Relaxed structures from a DFT study of a free-standing (010) film of 6 cation layers cut from polar orthorhombic (Pca21) HfO2; polar axis c, at +1.5% biaxial strain, bare

They can include metastable forms, forms that only their symmetry keeps from distorting, and reference structures, such as a clean host or a free molecule. Many lattices were held, and may come from another functional. Learned potentials proposed many of the starting structures, and made any amorphous part.

A film (12 Hf and 24 O atoms), relaxed in r2SCAN+rVV10:
36
Lattice="5.1137 0 0 0 5.3031 0 0 0 29.1" pbc="T T F"
O 3.084 2.405 6.976
O 0.527 5.057 6.976
Hf 1.856 1.11 7.806
Hf 4.413 3.762 7.806
O 0.372 2.228 8.598
O 2.929 4.879 8.598
O 2.581 1.796 9.709
O 0.024 4.448 9.709
Hf 3.632 0.281 10.531
Hf 1.075 2.933 10.531
O 0 1.438 11.375
O 2.557 4.089 11.375
O 2.781 1.118 12.357
O 0.224 3.77 12.357
Hf 4.275 2.268 13.211
Hf 1.718 4.92 13.211
O 0.227 0.77 14.072
O 2.784 3.422 14.072
O 2.552 0.469 15.028
O 5.109 3.12 15.027
Hf 1.11 1.593 15.891
Hf 3.667 4.245 15.891
O 4.786 0.466 16.75
O 2.229 3.117 16.75
O 1.996 0.769 17.72
O 4.553 3.421 17.72
Hf 3.073 2.259 18.568
Hf 0.517 4.91 18.568
O 4.58 1.124 19.391
O 2.023 3.776 19.391
O 2.372 1.557 20.502
O 4.929 4.208 20.502
Hf 3.857 0.44 21.294
Hf 1.3 3.091 21.294
O 5.083 1.735 22.124
O 2.527 4.387 22.124
